Calculated properties

crystal & symmetry & case & functional & remark & result \\
\hline
rhombohedral LAO & R$\bar{3}$c & Ti at the La position & HSE & less sure for a partly filled d or f shell; r2SCAN misplaces the host's 4f levels; the host's gap may be too narrow; this method missed its lab check & charge-state transition level (+/0) referenced to the VBM 2.48 eV; charge-state transition level (+/0) under the CBM 3.00 eV; charge-state transition level (0/-) referenced to the VBM 3.98 eV; charge-state transition level (0/-) under the CBM 1.50 eV \\
cassiterite (stannic oxide) & - & Ni at the Sn position, charge -1, spin 3/2, about D2h symmetry, nucleus: Sn with 6 O at 2.03 to 2.09 Å, 3.68 Å from the atom with the most spin, mean of 4 alike & DD-PBE0 on HSE06 geometries & the ground state is unsure; the isotropic part lacks core polarization & a$_{iso}$(¹¹⁹Sn) -2.15 MHz; A$_{dip}$(¹¹⁹Sn) (A∥ = A$_{iso}$ + 2A_dip) -1.71 MHz \\
ZnF2(110) with one added ZnF2 unit & - & reaction Zn(HCOO)* + F* + HCOOH(g) → Zn(HCOO)2* + HF(g) at the added Zn atom (originally bonded to 5 F), 1.65 nm² cell & ωB97M-V//r²SCAN+rVV10 & not checked against measurements & reaction energy of ligand uptake -0.53 eV \\
O vacancy near the amorphous Al$_{2}$O$_{3}$/amorphous SiO$_{2}$ interface & - & a-Al$_{2}$O$_{3}$ side, 3.2 Å from interface 2, site with 3 Al nearest neighbors & TASK & one site in one model; not converged with the cell's size; an unsure charge correction; a lower structure may be missing; the same calculation in HSE06 missed its lab check & effective electron correlation energy, U_eff, of the defect in charge state +1 -0.79 eV \\
cubic gallium(III) arsenide & - & defect pair of a vacancy on the Ga sublattice and B at the Ga position, charge 0, spin 3/2, about Cs symmetry, nucleus: Ga with 4 As at 2.44 to 2.49 Å, 2.49 Å from the atom with the most spin, mean of 2 alike & HSE & the ground state is unsure & N↑ − N↓ in the atom's Voronoi cell 0.015 electrons; atomic s spin population ρ$_{s}$ (PAW sphere) -0.003 electrons; local p-channel spin population (PAW-sphere projection) 0.004 electrons; atomic d spin population ρ$_{d}$ (PAW sphere) 0.009 electrons \\
β-Si$_{3}$N$_{4}$(10$\bar{1}$0) with 4.5 NH$_{2}$/nm² and 4.5 NH/nm² & - & band of the bend of NH bonded to Hf and Si (one mode per cell) at the reacting site after the step N-H* + HfCl4 → N-HfCl3* + HCl, lateral cell size 1.3 nm² & r²SCAN+rVV10 & such values missed their lab check in r2SCAN+rVV10; the product may have lower forms & harmonic normal-mode frequency 1018 cm^-1 \\
gaseous IrBr(CO)3 & - & name: bromotricarbonyliridium & G0W0@ωB97X-D3(BJ)//ωB97X-D3(BJ) & not checked against measurements & E$_{B}$ of occupied level 1 (numbered from the HOMO, degenerate levels grouped) 9.0 eV; E$_{B}$ of occupied level 2 (numbered from the HOMO, degenerate levels grouped) 9.2 eV; E$_{B}$ of occupied level 3 (numbered from the HOMO, degenerate levels grouped) 9.6 eV; E$_{B}$ of occupied level 4 (numbered from the HOMO, degenerate levels grouped) 10.3 eV; E$_{B}$ of occupied level 5 (numbered from the HOMO, degenerate levels grouped) 10.9 eV; E$_{B}$ of occupied level 6 (numbered from the HOMO, degenerate levels grouped) 11.3 eV \\
SiO$_{2}$(101) surface (α-cristobalite) bearing 4.9 OH/nm² as single silanols & - & reaction O-Ti(C5H5)(NMe2)2* + O3 → O-Ti(NMe2)2(C5H5O3)* (oxidant's insertion; following O-H* + TiCp(NMe2)3 → O-Ti(C5H5)(NMe2)2* + HNMe2; the grafted Ti is bonded to one O of the surface), 1.63 nm² slab cell & RPBE//r²SCAN+rVV10 & not checked against measurements; an electron probably moves on adsorption; the surface has already gained unpaired spins & adsorption energy prior to reaction, negative for binding -0.60 eV \\
polar orthorhombic (Pca21) HfO2 with Ce on 12.5% of the cation sites & - & (111) film at 0% biaxial strain, one quasi-random Hf28Ce4O64 cell, uniform polarization reversal through the tetragonal structure & r²SCAN+rVV10 & - & volume per cation at the transition state 34.05 Å³; calculated band gap E$_{g}$ (at the transition state) 2.53 eV \\
ZrB$_{2}$ (zirconium diboride) & P6/mmm & Li diffusion by exchange with a vacancy, Zr-site substitutional–vacancy pair, vacancy also on the Zr site & r²SCAN & not checked against measurements; may not be converged with the cell's size; a lower, disordered structure isn't counted & solute–vacancy binding enthalpy at 0 K (positive when the pair is bound) -0.53 eV \\
amorphous In-Zn-O with In:Zn = 1:3 & - & Zn atom (bonded to 5 O; to 4 O without the defect; 3.97 Å from the defect) at an O vacancy (charge 0; the missing O was bonded to 1 In and 3 Zn; nearest metals In at 1.7 Å, Zn at 1.8 Å, Zn at 2.1 Å, Zn at 2.5 Å and In at 3.3 Å) & HSE06 on r²SCAN geometries & such values missed their lab check; a learned potential made the glass; it may ionize in a larger cell; the sign means little, as η is near 1 & C_Q(⁶⁷Zn) -19.1 MHz \\
amorphous InGaZnO_x (In/Ga/Zn molar ratio 1/4/1) & - & O atom (bonded to 1 In, 1 Ga and 2 Zn; 3.48 Å from the defect) at interstitial H (charge -1; as a hydroxyl; nearest metals Ga at 2.3 Å, Zn at 2.6 Å, Ga at 2.6 Å, In at 2.8 Å and Zn at 2.9 Å) & LAK on r²SCAN geometries & such values missed their lab check; a learned potential made the glass; metals trap two of the electrons, and in HSE06 such forms are almost never as stable as charge +1; includes a lasting rearrangement of the glass & C_Q (e²qQ/h) of ¹⁷O 1.87 MHz \\